DFT results

## clean Ru(0001), Cl atom (bonded to 3 Ru of the surface) of reacted AlCl3 (split into AlCl2 (on Ru) and Cl (on Ru)), surface coverage 0.99 nm⁻²
RPBE ΔSCF on r²SCAN+rVV10 geometries results
remark: its lab check passed, but had no case like this; other products may be lower
core-level Cl 2p3/2 binding energy (from the Fermi level, calibrated to one measured line): 198.88 eV

## Ta single atom + 21.8° 5/7 tilt GB (N-N bonds) in free-standing h-BN monolayer
rev-vdW-DF2 on r²SCAN+rVV10 geometries results
remark: the same calculation in r2SCAN+rVV10 missed its lab check
binding energy (at its deepest site, against the free atom, positive if bound): 4.88 eV
energy relative to the free atom (at the transition state for passing through): -0.03 eV
energy relative to an adatom on the pristine sheet (at its deepest site): -4.22 eV
energy relative to an adatom on the pristine sheet (at the transition state for passing through): 0.63 eV

## HfWSi [Pnma], r2SCAN structure, axes b < a < c
GGA-PBEsol results
ballistic conductance per area (across the (111) plane): 0.353 ×10¹⁵ S/m²

## Cu_3/Si(100)-p(2×2), clean, asymmetric dimers, without surface reaction
GGA-PBEsol results
remark: the same calculation in r2SCAN+rVV10 missed its lab check; may include a change of the surface itself; an atom lies within the surface
energy of the heaped or upright form less the flat-lying form: 0.11 eV

## In-Ga-Zn oxide (amorphous, 3:1:2 metal atomic ratio), random atom, defectless
HSE06 ΔSCF on r²SCAN geometries results
remark: not checked against measurements; a learned potential made the glass
core-level Ga 2p binding-energy shift (relative to its element's mean in the defect-free film, mean over 14 sites): -0.03 eV
core-level Ga 2p binding-energy shift (relative to its element's mean in the defect-free film, lowest of 14 sites): -0.30 eV
core-level Ga 2p binding-energy shift (relative to its element's mean in the defect-free film, highest of 14 sites): 0.30 eV
scatter (1σ) of the core-level Ga 2p binding-energy shift (over 14 sites): 0.18 eV
core-level Ga 2p binding-energy shift (relative to its element's mean in the defect-free film, mean over the 9 sites where it's bonded to 4 O): 0.02 eV
core-level Ga 2p binding-energy shift (relative to its element's mean in the defect-free film, mean over the 5 sites where it's bonded to 5 O): -0.11 eV

## a 3-atom W cluster on monolayer 1T-SnS2, lowest form found, including any reaction with the surface
r²SCAN+rVV10 results
remark: it reacts with the surface, and a lower structure may well be missing
shortest W-W distance within the cluster: 2.64 Å
shortest distance to a surface S atom: 2.25 Å
net Bader charge on the cluster: 3.84 e
net Hirshfeld spin moment on the cluster: 0.0 μB
adhesion energy against the free cluster frozen in this shape (positive if bound): 15.83 eV

## HCl on W(110) with one threefold-hollow O per two surface W atoms in a (2×1) arrangement, molecular adsorbate, areal density 0.88 nm⁻²
r²SCAN+rVV10 results
remark: at best metastable, as a reacted form is lower in r2SCAN+rVV10
net Bader charge on the adsorbate: 0.02 e
work function change on adsorption: -0.10 eV

## conversion of NH$_2$OH and Si(OH)$_3$(SiH$_3$) to Si(OH)$_3$(ONH$_2$) and SiH$_4$ in an aqueous medium, pure water as a continuum only, non-dissociated solutes at 1 mol/L
ωB97M-V/C-PCM//B3LYP-D4 results
remark: checked against only a few measurements
Gibbs energy of reaction at 25 °C: -116.8 kJ/mol

## densified a-SiO$_2$, one N2 molecule, diffusion bottleneck of a single cell, in an Si7O7 ring, centered 1.93 Å from the closest atom of the guest-free glass, closest contact d(N–O) = 2.45 Å
r²SCAN+rVV10 results
remark: not checked against measurements; the glass is a bond-switching model
barrier to permeation (highest point of the easiest path through the glass, relative to the free gas): 2.03 eV
barrier to diffusion (highest point of the easiest path through the glass, relative to the lowest site): 2.05 eV
zero-point correction to the barrier to permeation: 0.07 eV

## reaction WH$_2$Cl$_4$(g) → WHCl$_4$(g) + H(g)
CCSD(T)//ωB97X-D3(BJ) results
remark: not checked against measurements
bond dissociation energy at 0 K: 2.02 eV

## the gas-phase reaction PH2Ph → PH + C6H6
transition-state theory on ωB97M-V//PBE0-D3(BJ) results
remark: not checked against measurements; spin-contaminated; a structure keeps a stray imaginary mode; the products need a change of spin
log10 of the high-pressure rate constant in s⁻¹ (200 °C): -15.3
log10 of the high-pressure rate constant in s⁻¹ (300 °C): -10.3
log10 of the high-pressure rate constant in s⁻¹ (400 °C): -6.8

## bare ZrN(100) slab, recoil ejection of N from the surface, PKA: outermost N with 5 N–Zr bonds to the surface, direction: outward normal, cell: 0.84 nm², temperature: 0 K
RPBE on r²SCAN geometries results
remark: not checked against measurements
frozen-atom removal energy (to take neutral N far away with every atom frozen): 7.99 eV

## reaction SiF$_2$Br$_2$⁺(g) → SiFBr$_2$⁺(g) + F(g)
ωB97M-V//ωB97X-D3(BJ) results
remark: not checked against measurements
dissociation energy at 0 K: 3.55 eV

## aqueous cleavage of the Si-H bond of Si(SiH3)(CH3)(OH)-H (a cluster model of silicon with carbon) by water, in neat water with 3 additional explicit waters, associative route
r²SCAN-D4/SMD//B3LYP-D4 results
remark: this method missed its lab check; the change with temperature is unreliable
log10 of the Eyring rate per bond in s⁻¹ (80 °C, in pure water): -3.2
log10 of the Eyring rate per bond in s⁻¹ (160 °C, in pure water): -1.9

## one additional H atom incorporated in an amorphous Ta$_{50}$N$_{32}$O$_{18}$ matrix, in one cell, at the highest saddle of the easiest endless path, with nearby atoms Ta 1.75, Ta 1.77, N 1.89 Å away, without zero-point energy
r²SCAN results
remark: not checked against measurements; for H in metallic glasses such barriers are mostly above the measured ones; a learned potential made the glass
activation energy of permeation (per atom, from H2 gas): 0.52 eV
activation energy of diffusion: 1.24 eV

## gaseous [Ba(OiPr)2]2
PBE0-D3(BJ) results
dipole moment: 8.33 D
HOMO energy: -5.66 eV
calculated HOMO-LUMO gap: 4.64 eV
zero-point energy: 1015.3 kJ/mol
standard entropy at 298 K: 780 J/(mol K)
harmonic wavenumber of the strongest infrared band: 1204 cm-1

## interstitially incorporated O$_2$ molecule in amorphous gallium-zinc oxide (Ga:Zn molar ratio of 2:1), at a site beside a void where it rests at charge 0 as a triplet O2 molecule, with O bonded to Zn at 2.34 Å, Zn at 2.48 Å, and O bonded to Zn at 2.37 Å
DD-PBE0 results
remark: a learned potential made the glass; not checked against measurements, and a related check on crystals missed; one site in one model; includes a lasting rearrangement of the glass
transition level below conduction band (0/-2): 1.75 eV
transition level below conduction band (0/-1): 2.20 eV
transition level below conduction band (-1/-2): 1.30 eV

## fivefold site on the (100) surface of ScF$_3$, top Sc atom (originally bonded to 5 F) carrying 2 HCOO (the surface has 2 F fewer), surface area of 1.62 nm² per cell
r²SCAN+rVV10 results
remark: a state may be metastable
Bader charge of the Sc atom: 2.26 e
total Bader charge of the ligands: -1.43 e
outward displacement of the Sc atom: 0.05 Å
length of the Sc atom's shortest bond to the surface: 1.99 Å
number of the Sc atom's remaining bonds to the surface: 4

## O interstitial in amorphous In-Ga-O (In:Ga = 1:1), peroxide dumbbell when relaxed at charge 0, O–Ga 1.93/1.94 Å at one end, O–Ga 1.98 Å and O–In 2.15 Å at the other
HSE results
remark: a learned potential made the glass; not checked against measurements, and a related check on crystals missed; a single hole may be bound too weakly; one site in one model; includes a lasting rearrangement of the glass
transition level below conduction band (0/-1): 1.21 eV
transition level below conduction band (-1/-2): 1.45 eV
transition level above valence band (0/-1): 1.59 eV
transition level above valence band (-1/-2): 1.35 eV

## Mg solute atom in the [001]-tilt Σ5 (210) symmetric grain boundary of bcc Mo, one solute per 0.89 nm² of boundary area
GGA-PBEsol results
remark: only its sign in r2SCAN was checked against measurements
Rice-Wang change in the work of separation per solute atom (negative if embrittling) (solute left where the cleavage finds it): -0.81 eV

## amorphous SiOCN with 11% H (modelled as Si40O40N18C10H14), one Cl2 molecule, at one cell's lowest site, centred 2.9 Å from the nearest atom of the undisturbed glass, closest contact Cl to N 2.62 Å, at rest
r²SCAN+rVV10 results
remark: the glass is a bond-switching model; for the intact gas, which may also react with the glass
Bader charge of the molecule: -0.11 e
bond length in the molecule: 2.041 Å
largest displacement of an atom of the glass: 0.08 Å
strain energy of the glass: 0.03 eV

## gas-phase reaction MoOCl4 + Si(CH3)(OSiH3)3 → MoO(CH3)Cl3 + SiCl(OSiH3)3, second reactant: a molecular model of a methyl; surface modeled: a low-k organosilicate
transition-state theory with Eckart tunneling on PBE0-D3(BJ)//ωB97X-D3(BJ) results
remark: not checked against measurements
log10 of the rate constant in cm³ molecule⁻¹ s⁻¹ (100 °C, high-pressure limit): -40.0
log10 of the rate constant in cm³ molecule⁻¹ s⁻¹ (200 °C, high-pressure limit): -35.0
log10 of the rate constant in cm³ molecule⁻¹ s⁻¹ (300 °C, high-pressure limit): -31.8
log10 of the rate constant in cm³ molecule⁻¹ s⁻¹ (400 °C, high-pressure limit): -29.4

## alpha-Al2O3 [R-3c], Ge on Al's site next to N on O's site, charge 0, C1 symmetry, local vibrational mode: the only one
PBEsol at r²SCAN's lattice results
remark: its lab check passed, but had no case like this
harmonic wavenumber: 925 cm-1

## Al2O3/SiO2 on Si(001), Al atom (bonded to 4 O at 1.74 to 1.80 Å; 4.5 Å into the amorphous Al2O3 from the SiO2/Al2O3 interface nearest the channel's lower face) in a stack
HSE06 ΔSCF results
remark: atoms' shifts narrowly missed their lab check; one small model of the interface; the frozen core made Al's shifts 12% off in test molecules
core-level Al 2p binding-energy shift (relative to the mean line inside the amorphous Al2O3): -0.41 eV